Calculated properties

[G0W0@ωB97X-D3(BJ)//ωB97X-D3(BJ)] gaseous InCl2(NEtMe), name: dichloro(ethylmethylamido)indium (remark: not checked against measurements): ionization energy of occupied level 14, counted from the highest, degenerate levels grouped = 16.3 eV, ionization energy of occupied level 15, counted from the highest, degenerate levels grouped = 19.8 eV, ionization energy of occupied level 16, counted from the highest, degenerate levels grouped = 21.7 eV, ionization energy of occupied level 17, counted from the highest, degenerate levels grouped = 23.7 eV, ionization energy of occupied level 18, counted from the highest, degenerate levels grouped = 24.3 eV, ionization energy of occupied level 19, counted from the highest, degenerate levels grouped = 24.4 eV
[G0W0@ωB97X-D3(BJ)//ωB97X-D3(BJ)] gaseous ZnCp2, name: bis(cyclopentadienyl)zinc (remark: not checked against measurements): ionization energy of occupied level 14, counted from the highest, degenerate levels grouped = 17.5 eV, ionization energy of occupied level 15, counted from the highest, degenerate levels grouped = 17.6 eV, ionization energy of occupied level 16, counted from the highest, degenerate levels grouped = 17.9 eV, ionization energy of occupied level 17, counted from the highest, degenerate levels grouped = 18.1 eV, ionization energy of occupied level 18, counted from the highest, degenerate levels grouped = 21.9 eV, ionization energy of occupied level 19, counted from the highest, degenerate levels grouped = 22.6 eV
[G0W0@ωB97X-D3(BJ)//ωB97X-D3(BJ)] gaseous AlH3(NEtMe2), name: (ethyldimethylamine)trihydridoaluminium (DMEAA) (remark: not checked against measurements): ionization energy of occupied level 14, counted from the highest, degenerate levels grouped = 20.4 eV, ionization energy of occupied level 15, counted from the highest, degenerate levels grouped = 22.2 eV, ionization energy of occupied level 16, counted from the highest, degenerate levels grouped = 24.0 eV, ionization energy of occupied level 17, counted from the highest, degenerate levels grouped = 25.0 eV, ionization energy of occupied level 18, counted from the highest, degenerate levels grouped = 29.9 eV
[G0W0@ωB97X-D3(BJ)//ωB97X-D3(BJ)] gaseous SiMe3(OiPr), name: isopropoxytrimethylsilane (remark: not checked against measurements): ionization energy of occupied level 14, counted from the highest, degenerate levels grouped = 22.2 eV, ionization energy of occupied level 15, counted from the highest, degenerate levels grouped = 22.9 eV, ionization energy of occupied level 16, counted from the highest, degenerate levels grouped = 24.6 eV, ionization energy of occupied level 17, counted from the highest, degenerate levels grouped = 30.6 eV
[G0W0@ωB97X-D3(BJ)//ωB97X-D3(BJ)] gaseous InBr3(SMe2), name: tribromo(dimethyl sulfide)indium (remark: not checked against measurements): ionization energy of occupied level 14, counted from the highest, degenerate levels grouped = 23.6 eV, ionization energy of occupied level 15, counted from the highest, degenerate levels grouped = 24.1 eV, ionization energy of occupied level 16, counted from the highest, degenerate levels grouped = 25.2 eV, ionization energy of occupied level 17, counted from the highest, degenerate levels grouped = 25.3 eV, ionization energy of occupied level 18, counted from the highest, degenerate levels grouped = 26.7 eV
[G0W0@ωB97X-D3(BJ)//ωB97X-D3(BJ)] gaseous SnCl4(thf), name: tetrachloro(tetrahydrofuran)tin (remark: not checked against measurements): ionization energy of occupied level 14, counted from the highest, degenerate levels grouped = 16.0 eV, ionization energy of occupied level 15, counted from the highest, degenerate levels grouped = 16.7 eV, ionization energy of occupied level 16, counted from the highest, degenerate levels grouped = 18.2 eV, ionization energy of occupied level 17, counted from the highest, degenerate levels grouped = 20.7 eV, ionization energy of occupied level 18, counted from the highest, degenerate levels grouped = 20.8 eV, ionization energy of occupied level 19, counted from the highest, degenerate levels grouped = 24.2 eV
[G0W0@ωB97X-D3(BJ)//ωB97X-D3(BJ)] gaseous GaCl2(NEtMe), name: dichloro(ethylmethylamido)gallium (remark: not checked against measurements): ionization energy of occupied level 14, counted from the highest, degenerate levels grouped = 22.1 eV, ionization energy of occupied level 15, counted from the highest, degenerate levels grouped = 24.2 eV, ionization energy of occupied level 16, counted from the highest, degenerate levels grouped = 24.6 eV, ionization energy of occupied level 17, counted from the highest, degenerate levels grouped = 25.0 eV, ionization energy of occupied level 18, counted from the highest, degenerate levels grouped = 27.0 eV, ionization energy of occupied level 19, counted from the highest, degenerate levels grouped = 27.3 eV
[G0W0@ωB97X-D3(BJ)//ωB97X-D3(BJ)] gaseous SiCl3(O2CH), name: trichloro(formato)silane (remark: not checked against measurements): ionization energy of occupied level 14, counted from the highest, degenerate levels grouped = 22.3 eV, ionization energy of occupied level 15, counted from the highest, degenerate levels grouped = 25.9 eV, ionization energy of occupied level 16, counted from the highest, degenerate levels grouped = 26.8 eV, ionization energy of occupied level 17, counted from the highest, degenerate levels grouped = 32.3 eV, ionization energy of occupied level 18, counted from the highest, degenerate levels grouped = 34.6 eV
[G0W0@ωB97X-D3(BJ)//ωB97X-D3(BJ)] gaseous InF3(OMe2), name: (dimethyl ether)trifluoroindium (remark: not checked against measurements): ionization energy of occupied level 14, counted from the highest, degenerate levels grouped = 25.6 eV, ionization energy of occupied level 15, counted from the highest, degenerate levels grouped = 25.7 eV, ionization energy of occupied level 16, counted from the highest, degenerate levels grouped = 34.1 eV, ionization energy of occupied level 17, counted from the highest, degenerate levels grouped = 34.7 eV